According to PBEsol+SOC, Sc3Co2Al4 [P-6] (spins alternating (0001) planes) has a magnetic moment of 0.1 μB/atom.

At the DFT-HSE06 level, Ta2Co5NiAl4 [I4/mmm] shows a volume of 12 Å³/atom.

According to RPA@PBEsol, WCo3 [Pm-3n] (no spin) (remark: doubtful: it includes the strain energy of another functional's geometry) has an energy relative to the ferromagnetic start of 81.17 meV per Co atom.

At the PET-MAD-S 1.6 (machine-learned potential) level, Ti2W2Cu3 [P3m1] shows a bulk modulus of 164 GPa.